Formula & Case & Method & Remark & Result \\
\hline
fluorine-on-oxygen substitutional defect in InGaZnO$_{4}$ (amorphous) & first shell of the O site before the defect is introduced: Ga at 1.83 Å, Zn at 1.93 and 1.96 Å & HISS & a learned potential made the glass; not checked against measurements; one site in one model; includes a lasting rearrangement of the glass & Fermi level, counted upwards from the conduction band minimum, at which the ion takes two electrons and parts into a neutral O vacancy and a distant ion (charge +1) 0.42 eV \\
Hf/o-Hf$_{0.5}$Zr$_{0.5}$O$_{2}$/Hf stack in short circuit ((001)-oriented Pca2_1 film, (0001)-oriented metal) & 8 cation planes thick, ordered alloy, hcp Hf strained to fit the film, abrupt single-domain model, polarization counted from cubic fluorite, polarized from bottom to top, with one O moved from the film's outermost layer into the electrode at the top interface, one per 79 Å², neutral cell, planes counted from the interface that the polarization points away from & r2SCAN+rVV10 & not checked against measurements; the electrode is strained by up to 5.1% & mean net Bader charge on the cations of cation layer 7 2.66 e; mean net Bader charge on the cations of cation layer 8 1.94 e \\
Co replacing Si at the (131) twin boundary in C54-phase TiSi$_{2}$ & one solute atom per 0.73 nm², substituted for Si lying 1.0 Å from the boundary plane, a and c taken as the shortest and longest axes & DFT (r2SCAN) & not checked against measurements & E$_{seg}$ relative to a substitutional site in bulk TiSi$_{2}$ (negative if bound) -0.70 eV \\
clean (10-10)-oriented ruthenium surface & recoil ejection of Ru from the surface, recoil at 50° to the outward surface normal, random open azimuth, outermost Ru with 8 Ru-Ru bonds to the surface, 0.92 nm² periodic cell, 0 K & PBEsol on r2SCAN geometries & the same calculation in r2SCAN missed its lab check on differences between elements' cohesive energies & unrelaxed removal energy of neutral Ru (all atoms fixed) 9.28 eV \\